Computed values

[RPBE] B at the coincidence interface of Ir(111) with Ti-terminated TiN(111), one solute atom per 1.02 nm², matched at 16:13 surface cells, rotated by 13.9°, TiN strained by 0.8% and 0.8% (remark: not checked against measurements; an idealized interface, with no sites tried inside the TiN): minimum segregation energy over all sites, relative to an interstitial site in bulk Ir (negative if bound) = -0.76 eV
[DFT (r2SCAN)] carborundum in P63mc, cubic stacking band of 4 layers on (0001), both boundaries taken together: expansion normal to the fault plane = -0.031 Å, −eΔφ across the fault, going toward the cation face (φ = electrostatic potential) = -0.509 eV
[DD-r²SCAN] beta-Si3N4 in P63/m, O on N's site next to interstitial O, in its lowest form at each charge (remark: its two charges lie on unlike sites or axes; not checked against measurements): (−1/−3) defect level above the top of the valence band = 6.30 eV, pressure coefficient of the (-1/-3) transition level relative to the valence band maximum = 11 meV/GPa, pressure coefficient of the energy separation from the (-1/-3) level up to the CBM = 3 meV/GPa
[PBEsol on rescaled r²SCAN geometries] moly disilicide in I4/mmm, free-standing (110) nanofilm (thickness 0.68 nm), 3 atomic layers thick, top surface covered by an ordered oxygen overlayer at 5.6 atoms nm⁻², T = 300 K, current ∥ [1-1-1] (remark: not checked against measurements): G_ball/W = 3.74 G₀/nm, ballistic Landauer conductance per cross-sectional area G/A = 0.427 ×10¹⁵ S/m², specific ballistic conductance (G/A) divided by its bulk value = 2.75, relative conductivity σ/σ_bulk (constant-τ approximation, same τ for both) = 1.71, ballistic conductance normalized to the clean-film value in the same crystallographic direction = 0.696
[DFT (r2SCAN)] IGZO in R3m, niobium substituting for gallium, ordered host, defect in charge state +2: d_Nb–O (3 nearest O) = 1.89 Å, Nb–O bond-stretching stiffness for each of the 3 O atoms closest to Nb = 18.2 eV/Å², d(Nb–O) for the 4th–5th nearest O atoms = 1.98 Å, radial spring constant between niobium and the 4th to 5th closest oxygen atoms = 8.4 eV/Å²
[optB88-vdW//rev-vdW-DF2] Al(CH3O)(CH3)2 on the Al-terminated (110) surface of Al3Ta (remark: the same calculation in rev-vdW-DF2 missed its lab check): adsorption energy E_ads (negative = bound) = -1.99 eV, formation energy ΔE_f with respect to solid aluminum and gaseous CH4, H2O and H2 = -0.60 eV
[RPBE ΔSCF on r²SCAN+rVV10 geometries] adsorbate-free Mo (110) facet, C atom (in CH3; bonded to 3 H, and to 3 Mo of the surface) of reacted AlMe2(OiPr) (split into C4H10AlO (on Mo) and CH3 (on Mo)), adsorbed at an areal density of 0.89/nm² (remark: its lab check passed, but had no case like this; other products may be lower): C 1s BE (vs. E_F, one-point calibration to experiment) = 284.32 eV
[r²SCAN+rVV10] a 4-atom Ni cluster on α-cristobalite SiO2(101) with 4.9 single silanols per nm² (remark: this method missed its lab check; reactions weren't searched for, so a lower one may exist): energy of the configuration with broken surface bonds relative to the lowest-energy intact one = -1.06 eV
[r²SCAN + T-matrix and Boltzmann transport] diamond (carbon), substitutional nitrogen dopant, defects of charge -1, ignoring scattering from mobile carriers (remark: this method missed its lab check on dopants that give free carriers): critical defect density n_c for a 10% loss of lattice thermal conductivity (LTC) at room temperature = 3.4e+18 per cm³, critical defect density n_c for a 50% loss of lattice thermal conductivity (LTC) at room temperature = 5.3e+19 per cm³
[PBE0-D3(BJ)/SMD//B3LYP-D4] oxidation of the Ge–H bond in the SiGe cluster model GeH(SiH3)F–H by H2O2 in aqueous solution, +3 explicit H2O, 1 M etchant, 1-step oxidation, alternative to the lowest route found (remark: this method missed its lab check; ωB97M-V's barriers for Ge and SiGe are far above those from measured etch rates): largest free energy barrier at 25 °C measured from the reactants or any preceding minimum = 134.6 kJ mol⁻¹
[RPBE//rev-vdW-DF2] reaction Ta(CO)* → Ta* + CO* on N-terminated ε-TaN(10-11) (remark: this method puts whole depositions too far uphill): energy of reaction with all species adsorbed separately = 1.08 eV
[HSE06 ΔSCF on r²SCAN geometries] 2H-aluminium nitride, defect pair of silicon substituting for aluminum and a nitrogen interstitial, charge 0, atom: Si with 4 N at 1.65 to 1.77 Å, part of the defect (remark: such values missed their lab check; the frozen core may make Si's shifts 10 to 20% too large): Si 2p core-level shift with respect to Si_Al in the +1 charge state = -1.22 eV
[scalar-relativistic r²SCAN] an isolated pair of neutral Se and Tl atoms, lowest electronic state found, positive if the Tl end is positive: μ(R = 1.4 Å) = 0.10 D, μ(R = 1.5 Å) = 0.39 D, μ(R = 1.6 Å) = 0.70 D, μ(R = 1.8 Å) = 1.41 D, μ(R = 2 Å) = 2.17 D, μ(R = 2.2 Å) = 2.94 D
[r²SCAN-D4//ωB97X-D3(BJ)] the gas-phase ion-pair formation e⁻ + RhI(CO)3 → Rh(CO)3⁺ + I⁻ + e⁻ (remark: not checked against measurements): 0 K thermochemical limit for the reaction = 7.42 eV
[DFT (r2SCAN)] Mn at the coincidence interface of Ru(0001) with β-Si3N4(0001), solute occupying the most compressed Ru site, one per 1.58 nm², surface cells matched 25:3, rotated by 30°, Si3N4 strained 2.6% and 2.6% (remark: not checked against measurements; an idealized interface, with no sites tried inside the Si3N4): dopant or impurity segregation energy, bulk Ru substitutional site as zero (negative if trapped) = -0.51 eV
[PBE0-D3(BJ) on r²SCAN+rVV10 geometries] non-crystalline Nb2O5, one H2 molecule, guest in the most stable position of one cell, its centre 2.59 Å from the nearest atom of the empty glass, nearest guest–host pair H–O at 2.38 Å (remark: not checked against measurements; a learned potential made the glass): solution energy (relative to the free gas, negative if bound) = -0.08 eV
[hybrid DFT (HSE06)] wurtzite indium mononitride in P63mc, phosphorus substituting for indium (remark: a further charge may be stable; this method missed its lab check): highest stable defect charge state = 2 e, lowest stable charge state q = 0.00 e
[PBE0-D3(BJ)//ωB97X-D3(BJ)] product complex of the vapor-phase ligand redistribution ScCl3 + SiH2I2 → ScCl2I + SiH2ClI, 2S+1 = 1 (remark: not checked against measurements): relative enthalpy at 298 K (vs. separated reactants) = -70.8 kJ mol⁻¹
[rev-vdW-DF2] BHCl* → BCl* + H* on W(110) (remark: not checked against measurements): energy of reaction with all species adsorbed separately = -0.22 eV
[ωB97X-D3(BJ)] gaseous SnMeI2⁻, singlet, anion of: diiodo(methyl)tin: zero-point energy = 0.996 eV, lowest vibrational frequency in the harmonic approximation = 50 1/cm, highest vibrational frequency in the harmonic approximation = 3155 1/cm
[r²SCAN-D4//ωB97X-D3(BJ)] gaseous Zr(OMe)3(SMe), name: (methanethiolato)trimethoxozirconium (remark: not checked against measurements): vertical ionization energy = 8.06 eV, adiabatic ionization potential = 7.75 eV
[r²SCAN+rVV10] bare silicon (001) surface with a 2×1 reconstruction, band of the antisymmetric Si-H stretch of SiH2 bonded to Si (one mode per cell) at the reacting site after the step Si2H6(g) → Si2H5* + H* (at the two atoms of one dimer (bare Si and bare Si)), simulation cell of 2.4 nm² (remark: the product may have lower forms): harmonic frequency = 2217 1/cm, Morse-corrected vibrational frequency = 2139 1/cm, harmonic wavenumber after deuteration (H → D) = 1602 1/cm
[PBE0-D3(BJ)/SMD//B3LYP-D4] the aqueous cleavage of the Si-Br bond of Si(SiH3)3-Br (a cluster model of silicon after a halogen's etch) by HO2⁻ (keeping its O-O bond), 3 further explicit waters, etchant at 1 mol/L, an alternative to the lowest path found, associative path (remark: this method missed its lab check; rough, as a constrained structure stands in for a saddle): largest free energy barrier at 25 °C measured from the reactants or any preceding minimum = 36.1 kJ mol⁻¹
[DFT (r2SCAN)] scandium-doped Hf0.5Zr0.5O2 in the polar Pca2_1 phase, Sc on 6.25% of cation sites with compensating V_O on 1.56% of O sites, (111)-oriented film at +2% epitaxial strain, biaxial, one Hf15Zr15Sc2O63 special quasirandom structure, uniform switching through the Pbcm phase, oxygen ions passing through the cation planes (remark: the same calculation in r2SCAN+rVV10 missed its lab check; real films switch at far lower fields): theoretical intrinsic coercivity from the steepest slope of the polarization-reversal path, forward = 17.8 MV/cm, homogeneous-switching coercive field from the path's steepest slope, backward = 17.8 MV/cm